Calculated properties

HSE gives NaAg2F3 (space group R-3m) a computed bandgap of 1.95 eV.
r2SCAN0 predicts that Cs2AgAlF6 (space group Fm-3m) has a computed bandgap of 6.91 eV.